Simulation summary

non-crystalline In–Ga–Zn oxide with [In]:[Ga]:[Zn] = 2:1:1, O atom (bonded to 2 In, 1 Ga and 1 Zn; 2.79 Å from the defect) at interstitial H (charge -1; as H on metal; nearest metals Ga at 1.6 Å, In at 2.6 Å, Ga at 2.7 Å, Zn at 2.7 Å and Ga at 2.8 Å)
functional: r2SCAN
remark: such values missed their lab check; a learned potential made the glass; usually not the lowest form at this charge
C_Q(¹⁷O): -2.06 MHz
asymmetry η_Q of the quadrupole coupling tensor: 0.87

non-crystalline In–Ga–Zn oxide with [In]:[Ga]:[Zn] = 1:4:1, O atom (bonded to 1 In, 1 Ga and 1 Zn; 2.89 Å from the defect) at an O vacancy (charge 0; the missing O was bonded to 2 Ga and 1 Zn; nearest metals Zn at 1.3 Å, Ga at 1.5 Å, Ga at 2.9 Å, Ga at 3.2 Å and Ga at 3.3 Å)
functional: LAK on r2SCAN geometries
remark: such values missed their lab check; a learned potential made the glass
C_Q(¹⁷O): 4.65 MHz

ZrN in Fm-3m, F_N at the (111) CTB with a cation twin plane
functional: RPBE on r2SCAN geometries
remark: not checked against measurements; the reference site may not be converged
segregation energy at the site closest to the fault plane (negative = bound): 0.069 eV
E_seg at the most stable site near the fault, negative for binding: 0.015 eV

Cl:Si0.5Ge0.5(100)-(2×1) with both atoms of every dimer singly Cl-terminated, F atom (bonded to Si of the surface; F-surface Si 1.61 Å) of reacted F2 (split into 2 × F (on Si)), at a coverage of 0.82/nm²
functional: r2SCAN ΔSCF on r2SCAN+rVV10 geometries
remark: one random arrangement of the alloy; other products may be lower
F 1s core ionization energy (relative to the vacuum level of the surface with no adsorbate, calibrated using one experimental peak): 691.19 eV

non-crystalline In-Zn oxide of metal composition In:Zn = 1:3, O atom (neighbours Zn at 2.00 Å (which has 3 O), Zn at 2.04 Å (4 O), In at 2.12 Å (5 O), In at 2.17 Å (6 O); 2.07 Å from the defect) at an O vacancy holding one H (charge +1; as H on metal; the missing O was bonded to 3 In and 1 Zn; nearest metals In at 2.0 Å, In at 2.3 Å, Zn at 2.6 Å, In at 2.7 Å and In at 3.6 Å)
functional: r2SCAN
remark: not checked against measurements; a learned potential made the glass; without the cell's charged background, about 0.2 eV higher per unit of positive charge; with the core hole its sign may differ
initial-state O 1s binding energy relative to the average for oxygen in the defect-free film: 0.27 eV
change in the atom's initial-state O 1s binding energy on introducing the defect: 0.52 eV

β-Si3N4, carbon atom occupying a silicon lattice site complexed with a nitrogen-site vacancy, N sublattice position coordinated by 3 Si atoms, mean separation 1.73 Å, total spin magnetization 1 μB (charge state 0), 0 μB (charge state -1), metastable state of the -1 defect
functional: HSE06
remark: such barriers missed their lab check, and real ones can be far lower
ΔE_b for electron capture, q = 0 (classical, from potential energy curves along the configuration coordinate): 0.19 eV
Marcus barrier for electron capture in charge state 0: 0.01 eV
hole capture barrier from Marcus theory (initial charge state -1): 1.12 eV

aqueous cleavage of the Si-C bond of SiF3-CH2SiH3 (a cluster model of SiC or SiCO) by OH⁻ with N(CH3)4⁺, 1 M pre-complexed etchant, +3 explicit H2O, associative route
functional: ωB97M-V/C-PCM//B3LYP-D4
remark: this method missed its lab check; no saddle was found, so a constrained structure stands in for it
Gibbs free energy difference ΔG at 25 °C of transition state 1 (Si-O formation accompanied by H transfer) with respect to the sum of the isolated reactants: 38.0 kJ/mol

InP (F-43m) with Hg replacing 3.12% of the In atoms (6.1×10²⁰ cm⁻³), r2SCAN+rVV10-optimized lattice of the undoped material, ordered uncharged dopants
functional: r2SCAN
remark: not checked against measurements
Δ(E_VBM − E_F) on switching on spin-orbit coupling for the pristine host in the rigid-band approximation (RBA) at the same p-type carrier density: 0.028 eV